{"compound": "FeTaB3", "space_group": "Cmcm, No. 63", "method": "r2SCAN meta-GGA", "density [g/cm³]": 10.22, "cohesive energy [eV/atom]": 6.77, "states at Fermi level [per eV per atom]": 0.29}
{"compound": "BiCaLi", "space_group": "P-62m, No. 189", "system": "compare: structure", "method": "BEEF-vdW against the same structure", "energy in BEEF-vdW above the lower structure in its try's report [meV per atom]": 5}